Q: What does r2SCAN+rVV10 give for the reaction OH(surface) + 1/2 Cl2(g) → Cl(surface) + 1/2 O2(g) + 1/2 H2(g) on amorphous HfO<sub>2</sub> surface with a starting OH density of 6.7 nm⁻², of which 0.8 nm⁻² has been replaced by chlorine (1.20 nm² cell) (remark: not checked against measurements; one patch of a glass that a learned potential made)?
A: The average reaction energy from zero to this coverage is 0.83 eV.